crystal  system  functional  remark  result
the reaction Al(CH3)* → Al* + CH3* on Al/Rh-terminated RhAl(110) precovered with 4.0 Cl per nm²  1.01 nm² cell  harmonic transition-state theory on r2SCAN+rVV10//rev-vdW-DF2  the same calculation in rev-vdW-DF2 missed its lab check on clean surfaces' barriers; the barrier may be too high, as the path starts above the reactants' lowest state  log10(k1/s⁻¹), forward step, T = 200 °C -8.7; log10(k1/s⁻¹), forward step, T = 300 °C -5.1; log10(k1/s⁻¹), forward step, T = 400 °C -2.6
alpha-BeO  Pb_Be  G0W0 from r2SCAN + r2SCAN relaxation energies  not converged with the cell's size; spin-orbit coupling matters here, and is left out; an unsure finite-size correction; the host's gap may be too narrow; not checked against measurements  ε(4-/2-) − Ev 9.69 eV
extra oxygen atom in an interstitial position near the SiO2/SiC(1-100) boundary (4H polytype)  depth 4.7 Å in amorphous SiO2 measured from interface 2, bonds to 1 O and 1 Si in the 0 charge state and to 2 Si in the -2 state  TASK  one site in one model; shallow levels aren't counted  thermodynamically stable charge state with EF at the 4H-SiC valence band maximum 0.00 e; q(EF = EC), 4H-SiC -2 e
ZnEt2 adsorbed on Ge(110), with one H on each top Ge atom  non-dissociative adsorption, θ = 0.74 nm⁻²  r2SCAN+rVV10  -  surface preparation energy (distortion to the adsorption geometry) 0.01 eV; deformation energy of the adsorbate 0.01 eV; interaction energy of the deformed adsorbate and surface -0.48 eV; nonlocal dispersion contribution to the adsorption energy -0.29 eV